Computed values

[HSE06-D3(BJ)//r2SCAN+rVV10 with a ωB97M-V cluster correction] otherwise H-covered 4H-SiC(0001) with bilayer steps, reaction NH2* → NH* + H* (decomposition of an adsorbed fragment; the group's H moves to a surface C atom that is two bonds from its site) at two neighbouring atoms of a step's edge (C-NH2 and bare C), 2.62 nm² cell (remark: not checked against measurements; the reference surface relaxed to a lower form): reaction energy = -0.35 eV
[r2SCAN with semicore states] a-Ga2O3, Ga atom (bonded to 4 O at 1.83 to 1.86 Å), defect-free quenched configuration #1 (remark: such values missed their lab check; a learned potential made the glass): quadrupole coupling C_Q of ⁷¹Ga = -18.6 MHz
[r²SCAN] amorphous InGaZnO4 generated with a cooling rate of 270 K/ps, O atom (bonded to 2 In and 1 Ga; to 3 In and 1 Ga without the defect; 3.22 Å from the defect) at an O vacancy holding two H (charge +2; as one H on metal and a hydroxyl; the missing O was bonded to 2 In and 1 Ga; nearest metals Ga at 1.8 Å, In at 2.4 Å, Zn at 2.9 Å, In at 3.0 Å and In at 3.7 Å) (remark: such values missed their lab check; a learned potential made the glass): quadrupole coupling C_Q of ¹⁷O = 4.17 MHz, field-gradient asymmetry η = 0.44
[optB88-vdW//rev-vdW-DF2] CH2N adsorbed on Pt(111) (remark: the same calculation in rev-vdW-DF2 missed its lab check): formation energy (against CH4(g), NH3(g) and H2(g)) = 1.50 eV
[r²SCAN] amorphous mixed oxide of indium, gallium and zinc in the atomic proportions 1:3:2, O atom (bonded to 1 In, 1 Ga and 1 Zn; 2.56 Å from the defect) at an O vacancy holding one H (charge +1; as H on metal; the missing O was bonded to 1 Ga and 3 Zn; nearest metals Ga at 1.7 Å, Zn at 2.1 Å, Zn at 2.1 Å, Zn at 2.3 Å and Ga at 3.0 Å) (remark: such values missed their lab check; a learned potential made the glass): quadrupole coupling C_Q of ¹⁷O = 1.97 MHz, field-gradient asymmetry η = 0.79
[rev-vdW-DF2//r2SCAN+rVV10] SiH(NMe2)3 adsorbed on hydroxylated bixbyite Y2O3(111), with 3.1 bridging OH per nm², coverage 0.52 × 10¹⁴ cm⁻², molecular state (remark: not checked against measurements): adsorption energy (negative if bound) = -0.91 eV
[r²SCAN] wurtzite GaN, native N interstitial complexed with B on the Ga site, charge -1, atom: Ga with 5 N at 1.99 to 2.20 Å, 2.0 Å from the defect: Bader charge of Ga (ground state) = 1.65 e, change in the Bader charge of Ga (from the perfect crystal) = 0.04 e
[LAK ΔSCF on r2SCAN geometries] o-phase Hf0.5Zr0.5O2 MIM stack with TiN(111) as both electrodes, Ti atom (bonded to 4 N at 2.07 to 2.13 Å and 1 O at 2.19 Å; bonded to the added N; in the electrode's outer plane that the polarization points away from) at N on O's site (1.4 Å outside the electrode's outer plane that the polarization points away from) in a stack (remark: atoms' shifts narrowly missed their lab check; one small model of the interface; the stack's own moments are left out): core-level Ti 2p3/2 binding energy (from the Fermi level, calibrated to one measured line) = 454.84 eV, core-level Ti 2p binding-energy shift (relative to the mean line inside the electrode without the defect) = -0.14 eV
[transition-state theory on r2SCAN+rVV10] bare Cu(100), HfCl4 adsorbed on a full inhibitor layer of (dimethylamino)trimethylsilane (bound by SiMe3(NMe2) → SiC5H14N* + ½ H2; 2.0 per nm²), less one molecule per cell,, 1.01 nm² cell, gas at 10 Pa (remark: not checked against measurements; with estimated vibrations): log10 of the equilibrium fractional coverage by the intact molecule, ignoring reactions (250 °C) = 0.0
[r2SCAN+rVV10 with PBEsol's Born charges and ε∞] perovskite GdAlO3, stress-free, space group Pnma, pseudocubic axes a ≤ b ≤ c, single domain at 0 K and fixed strain (remark: not checked against measurements): permittivity between fields of ±1 MV/cm (along c) = 18.0, polarization induced by 1 MV/cm (along c) = 1.50 μC/cm², energy density stored at 1 MV/cm (along c) = 0.75 J/cm³
[CCSD(T)//ωB97X-D3(BJ)] ligand redistribution ReF6(g) + Si2H6(g) → ReHF5(g) + SiH3SiH2F(g) (remark: not checked against measurements; strong spin-orbit coupling is left out): reaction enthalpy at 298 K = -43.5 kJ/mol
[LDA] monoclinic (P21/c) HfO2 with Mg on 9.38% of the cation sites and compensating vacancies on 4.69% of the O sites, stress-free, one quasi-random Hf29Mg3O61 cell (remark: not checked against measurements): shortest edge of the pseudocubic cell = 5.067 Å, middle edge of the pseudocubic cell = 5.088 Å, longest edge of the pseudocubic cell = 5.220 Å
[RPBE] missing copper atom on the C2/m CuAl(001) surface terminated by both aluminum and copper, ideal cleavage, energetically preferred termination, indexed in the cell with β = 125° (remark: the same calculation in r2SCAN missed its lab check on pure metals' adatoms; a lower path may exist): migration barrier (across [0-10]) = 1.48 eV, activation energy of diffusion, formation plus migration (across [0-10], stoichiometric crystal at 300 °C) = 1.70 eV
[r2SCAN+rVV10] hexagonal wurtzite Al0.67Sc0.33N(0001) slab between the Ti-terminated (111) surfaces of two TiN electrodes shorted together, single-domain ordered alloy film of 16 cation planes, less abundant cation in zigzag chains, atomically sharp contacts to rock-salt TiN strained to the film, first plane at the interface P points away from (remark: not checked against measurements; the electrode is strained by up to 5.6%): out-of-plane polar cation-anion offset in cation plane 13 = 0.52 Å, out-of-plane polar cation-anion offset in cation plane 14 = 0.52 Å, out-of-plane polar cation-anion offset in cation plane 15 = 0.51 Å, out-of-plane polar cation-anion offset in cation plane 16 = 0.55 Å
[harmonic transition-state theory on RPBE//rev-vdW-DF2] reaction Ru(acac)* + O* → Ru* + CH3C(O)2CHC(CH3)O* on Ru(10-15), acac: acetylacetonate (remark: a much lower path may exist): log10 of the forward rate constant in s⁻¹ (200 °C, per site at unit coverages) = -12.1, log10 of the forward rate constant in s⁻¹ (300 °C, per site at unit coverages) = -7.7, log10 of the forward rate constant in s⁻¹ (400 °C, per site at unit coverages) = -4.6, log10 of the backward rate constant in s⁻¹ (300 °C, per site at unit coverages) = 5.6
[r2SCAN+rVV10] wurtzite Al0.75Sc0.25N with In on 12.5% of the cation sites, stress-free, one quasi-random Al30Sc12In6N48 cell (remark: not checked against measurements): lattice constant a = 3.267 Å, lattice constant c = 5.110 Å
[PBEsol + Boltzmann transport with a constant mean free path] Zr3NiO in Cmcm, No. 63, r²SCAN meta-GGA geometry, axes labelled b, c, a from longest to shortest (remark: not checked against measurements): transverse orbital magnetoresistance Δρ/ρ (averaged over three axes, with field times mean free path at 100 T nm) = 1.3 %, transverse orbital magnetoresistance Δρ/ρ (averaged over three axes, with field times mean free path at 1000 T nm) = 35 %, longitudinal orbital magnetoresistance Δρ/ρ (averaged over three axes, with field times mean free path at 100 T nm) = 0.46 %, longitudinal orbital magnetoresistance Δρ/ρ (averaged over three axes, with field times mean free path at 1000 T nm) = 8.1 %
[r²SCAN] H at an interstitial site in amorphous Ga-Zn oxide (Ga:Zn = 2:1 at. ratio), charge state q = +1, hydroxyl with r(O–Ga) = 1.87, 1.98 Å and r(H···O) = 1.8 Å to the next O (remark: a learned potential made the glass; this method's wavenumbers just missed their lab check): harmonic O-H stretch wavenumber = 3430 cm-1, O-H bond length = 0.980 Å, Bader charge of H = 0.63 e
[r2SCAN+rVV10 on rescaled rev-vdW-DF2 geometries] subsurface interstitial H under the Ni-terminated δ-Ni2Si(100) surface, axes b < a < c, 1.9 H atoms/nm², most stable site up to 2.15 Å deep (remark: the same calculation in rev-vdW-DF2 missed its lab check on pure metals; the clean slab may be magnetic): absorption energy (H taken from gaseous ½ H2, negative if exothermic) = 0.50 eV
[r²SCAN] amorphous mixed oxide of indium, gallium and zinc in the atomic proportions 5:1:6, Zn atom (neighbours O at 1.95, 1.99, 2.04 and 2.44 Å; nearest metal Zn at 2.97 Å; 1.84 Å from the defect) at an O vacancy (charge +1; the missing O was bonded to 4 Zn; nearest metals Zn at 1.8 Å, Zn at 1.8 Å, Zn at 1.9 Å, Zn at 2.1 Å and Ga at 3.4 Å) (remark: not checked against measurements; a learned potential made the glass; it may ionize in a larger cell; the isotropic part lacks core polarization; this form is never the stable one in HSE06): isotropic ⁶⁷Zn hyperfine coupling = 140 MHz, principal ⁶⁷Zn hyperfine value (smallest in size) = 133 MHz, principal ⁶⁷Zn hyperfine value (middle in size) = 134 MHz, principal ⁶⁷Zn hyperfine value (largest in size) = 152 MHz
[RPBE on r2SCAN+rVV10 geometries] a shorted capacitor of tetragonal (P4mm) BaTiO3 (001) between Pt(001) electrodes, 16 cation planes thick, ending in TiO2 below and BaO above, fcc Pt strained to fit the film, abrupt single-domain model, polarized toward the top interface (remark: the same calculation in HSE06 missed its lab check): electron barrier (interface that the polarization points away from) = 0.37 eV, electron barrier (interface that the polarization points toward) = 0.90 eV, hole barrier (interface that the polarization points away from) = 1.55 eV, hole barrier (interface that the polarization points toward) = 1.02 eV
[ωB97M-V/C-PCM//B3LYP-D4] wet-etch step in which HF in water breaks the Si-Sn bond of the SiGeSn cluster model SiH2(OH)-SnH3, associative pathway, 3 additional explicit waters, etchant concentration 1 mol/L (remark: this method missed its lab check): Gibbs energy of the product complex relative to the separated reactants (25 °C) = -76.3 kJ/mol
[harmonic transition-state theory on optB88-vdW//rev-vdW-DF2] reaction Ti(HBr)N* → TiN* + HBr* on N/Ti-terminated TiN(100) (remark: the same calculation in rev-vdW-DF2 missed its lab check on barriers; freeing the products takes more than this barrier; only an estimate, as no saddle converged; a reactant or product has no intact minimum): log10 of the forward rate constant in s⁻¹ (200 °C) = 10.1, log10 of the forward rate constant in s⁻¹ (300 °C) = 10.5, log10 of the forward rate constant in s⁻¹ (400 °C) = 10.8
[optB86b-vdW on r2SCAN geometries] WC in P-6m2, No. 187, vacancy-mediated Cu diffusion, at a C lattice site with a paired C vacancy, rich limits bounded by the pure elements or by spontaneously forming vacancies, no competing compounds included (remark: the same calculation in r2SCAN missed its lab check; diffusion in real samples may be far faster): activation energy of diffusion with equilibrium vacancies (W-rich) = 4.37 eV, activation energy of diffusion with equilibrium vacancies (C-rich) = 4.87 eV